Task: estimate the r2SCAN shifted to the HSE06 gap + SOC result for CeBiNSe2 (P4/nmm, #129).
Answer: zero-frequency electronic refractive index 5.19, high-frequency dielectric constant 27.0, refractive index at 589 nm 3.72, optical birefringence (λ → ∞) 2.243, Δn at 589 nm 0.634 and lowest photon energy with direct absorption coefficient α_dir ≥ 1 μm⁻¹ 0.44 eV